Computed values

When Ca$_5$YbO$_6$ in No. 12 is calculated with DFT (r2SCAN), the plasma frequency is 0.78 eV, the rms Fermi velocity is 1.43 ×10⁵ m/s, the resistivity times mean free path is 214 ×10⁻¹⁶ Ω m², the lowest plasma frequency is 0.78 eV, the highest plasma frequency is 0.79 eV and the resistivity times mean free path along best axis is 208 ×10⁻¹⁶ Ω m².
We ran DFT (r2SCAN) on MgPd$_6$Te in No. 123 and found that its plasma frequency is 2.93 eV, its rms Fermi velocity is 3.12 ×10⁵ m/s, its resistivity times mean free path is 22.3 ×10⁻¹⁶ Ω m², its lowest plasma frequency is 2.49 eV, its highest plasma frequency is 3.13 eV and its resistivity times mean free path along best axis is 18.3 ×10⁻¹⁶ Ω m².
When Y$_3$IrSi$_2$ in No. 62 is calculated with DFT (r2SCAN), the plasma frequency is 1.92 eV, the rms Fermi velocity is 2.56 ×10⁵ m/s, the resistivity times mean free path is 36.5 ×10⁻¹⁶ Ω m², the lowest plasma frequency is 1.12 eV, the highest plasma frequency is 2.91 eV and the resistivity times mean free path along best axis is 16.5 ×10⁻¹⁶ Ω m².
When BiPdF6 in Fm-3m is calculated with DFT (r2SCAN), the plasma frequency is 1.92 eV, the rms Fermi velocity is 3.54 ×10⁵ m/s, the resistivity times mean free path is 52.4 ×10⁻¹⁶ Ω m² and the spin polarisation of current is 100 %.
When PdCu$_2$Zn$_4$ in No. 139 is calculated with DFT (r2SCAN), the plasma frequency is 7.07 eV, the rms Fermi velocity is 9.60 ×10⁵ m/s, the resistivity times mean free path is 9.78 ×10⁻¹⁶ Ω m², the lowest plasma frequency is 6.92 eV, the highest plasma frequency is 7.36 eV and the resistivity times mean free path along best axis is 9.20 ×10⁻¹⁶ Ω m².
When Zr$_6$In$_5$Al in No. 71 is calculated with DFT (r2SCAN), the plasma frequency is 4.21 eV, the rms Fermi velocity is 5.24 ×10⁵ m/s, the resistivity times mean free path is 15.3 ×10⁻¹⁶ Ω m², the lowest plasma frequency is 3.45 eV, the highest plasma frequency is 4.56 eV and the resistivity times mean free path along best axis is 12.9 ×10⁻¹⁶ Ω m².
We ran DFT (r2SCAN) on YFeNi in Imma and found that its plasma frequency is 3.60 eV, its rms Fermi velocity is 3.33 ×10⁵ m/s, its resistivity times mean free path is 13.7 ×10⁻¹⁶ Ω m², its lowest plasma frequency is 3.47 eV, its highest plasma frequency is 3.68 eV and its resistivity times mean free path along best axis is 12.6 ×10⁻¹⁶ Ω m².
When Dy2Ru3Ga9 in Cmcm is calculated with DFT (r2SCAN), the plasma frequency is 2.39 eV, the rms Fermi velocity is 2.88 ×10⁵ m/s, the resistivity times mean free path is 27.4 ×10⁻¹⁶ Ω m², the lowest plasma frequency is 2.12 eV, the highest plasma frequency is 2.51 eV and the resistivity times mean free path along best axis is 24.6 ×10⁻¹⁶ Ω m².